Computed values

HSE06 on r2SCAN geometries run on a-InGaZnO4 model prepared by cooling at 3 K/ps, Ga atom (bonded to 4 O at 1.85 to 1.95 Å), quenched structure 7, no defects (remark: such values missed their lab check; a learned potential made the glass) finished: ⁷¹Ga NMR quadrupolar coupling parameter C_Q = -13.8 MHz